First-principles data

Compound & Symmetry & Case & Functional & Remark & Result \\
\hline
BaZn2Sb2(1 0 0) & P4/nmm & 5.0 Å film & DFT-PBEsol & - & surface energy 0.49 J/m2 \\
MoMnIrSi & F-43m & - & TM & doubtful & magnetic moment 0.53 μB/atom \\
Pt6Zn2Pb3Sb & Pm & - & DFT-r2SCAN & - & transverse speed of sound in a polycrystal 1.630 km/s; elastic Debye temperature 201.3 K \\
Pt2Ag3(10-11) & R-3m & 4.8 Å film & DFT-HSE06 & doubtful: it includes the strain energy of another functional's geometry & surface energy 1.37 J/m2 \\
MgZn5S3Se3 & Cm & point defect V_S× (next to 4 Zn), 36-atom cell, from the pure elements & DFT-r2SCAN & - & formation energy 4.15 eV \\
ScSbO4(0 0 1) & P2_1/c & 10.5 Å film & HISS & - & calculated band gap 4.78 eV \\
InGaAlN3 & Cc & point defect Cd_In, 1 in 6 & r2SCAN+D4 & - & net spin moment of the cell 0.980 μB; largest spin moment on one atom 0.158 μB \\
La2ZnPtO6 & C2/m & Li substituting for Zn, 1 in 4 & DFT-HSE06 & doubtful: it includes the strain energy of another functional's geometry & substitution energy 0.61 eV \\
InSnVBr6 & P312 & - & r2SCAN+D3(BJ)-ATM & - & largest spin moment on one atom 2.296 μB \\
L12-ordered Au3Cu & - & point defect Sn_Au, 1 in 24 & DFT-r2SCAN & - & density of states within about 0.4 eV of the Fermi level 0.292 states/eV per atom \\
NbAu2(11-20) & P6/mmm & 9.2 Å film & HISS & - & work function 5.08 eV \\
Sr2As(1 0 0) & I4/mmm & 4.8 Å film & BEEF-vdW & - & work function 2.49 eV \\
Sm2CN2O2 & P-3m1 & - & DFT-r2SCAN & doubtful: it includes the strain energy of another functional's geometry & formation energy -2.17 eV/atom \\
HfTa4Nb2C7 & C2/m & - & r2SCAN+SOC & - & density of states within about 0.4 eV of the Fermi level 0.296 states/eV per atom \\
Nb3Co2RuSi3 & Amm2 & - & MACE-MPA-0 (machine-learned potential) & - & shear modulus (Hill average) 97.21 GPa; Young's modulus (Hill average) 252.9 GPa; highest zone-centre vibration of the computed cell 400.4 cm⁻¹; energy of mixing from NbRuSi and NbCoSi in the P-62m structure 1.165 meV/atom; Poisson's ratio (Hill average) 0.301; longitudinal speed of sound in a polycrystal 6.640 km/s \\
Ti2MoAu(1 1 0) & Fm-3m & 11.1 Å film & HISS & - & calculated band gap 0.00 eV \\